First-principles data

Q: What does PET-MAD-S 1.6 (machine-learned potential) give for HgCuAgY₃Al₃ (P-6, #174)?
A: The lowest optical phonon at the zone centre (negative if imaginary) is 84.97 cm⁻¹.

Task: estimate the GGA-PBEsol result for GeCrF₆ (R-3m, #166) (on the lattice of GeWF6).
Answer: calculated band gap 0.00 eV

Q: What does LDA give for Sn₄Sc₂Y (Immm, #71) (remark: doubtful: it includes the strain energy of another functional's geometry)?
A: The energy of formation is -0.56 eV per atom.

Q: What does WC give for Ga4PAs3 (Amm2)?
A: The shear modulus (Hill average) is 43.72 GPa, the Young's modulus (Hill average) is 109.8 GPa, the Poisson's ratio (Hill average) is 0.256, the Vickers hardness (empirical estimate) is 6.601 GPa and the longitudinal speed of sound in a polycrystal is 5.181 km/s.

Q: What does r²SCAN give for Al₂Ba₂O₅ (P4/mmm, #123) (at 20 GPa)?
A: The volume is 11.9 Å³ per atom.

Q: What does GGA-PBEsol give for Rh₂ScYbTe₂ (P-4m2, #115) (+1% biaxial strain in the (001) plane, other dimensions held) (remark: doubtful: two programs disagree under PBEsol)?
A: The density of states within about 0.2 eV of the Fermi level is 0.580 states/eV per atom and the energy relative to the unstrained cell is 2.957 meV/atom.

Task: estimate the OFR2 result for InNi₂Ti₂ (P4/mbm, #127).
Answer: density of states within about 0.2 eV of the Fermi level 0.578 states/eV per atom

Task: estimate the GGA-PBEsol result for Y2ScHf3Ir6 (Immm).
Answer: energy of formation -0.85 eV per atom